{"compound": "nitrogen substituting for oxygen near the interface of amorphous HfO2 on amorphous In3GaZn2O8", "system": "site with 1 Ga, 1 Hf and 1 Zn neighbors in amorphous In3GaZn2O8, 0.5 Å away from interface 1", "method": "HISS", "remark": "one site in one model; a metastable level in HSE06; the same calculation in HSE06 missed its lab check", "trap energy ET − EV for the +1/0 transition, with respect to the a-In3GaZn2O8 valence band [eV]": 1.70}
{"compound": "interstitial O near the interface of amorphous Al2O3 on amorphous In3GaZn2O8", "system": "6.2 Å into the amorphous In3GaZn2O8 from interface 2, bonded to 1 In + 2 O at charge +2, bonded to 2 In + 1 Zn at charge -2", "method": "r2SCAN", "remark": "one site in one model; a metastable level in HSE06; the glass itself may hold the carrier; the defect moves or rebonds away from this site; its depth differs with its charge; the same calculation in HSE06 missed its lab check", "trap energy ET − EV for the 0/-1 transition, with respect to the a-In3GaZn2O8 valence band [eV]": 0.80}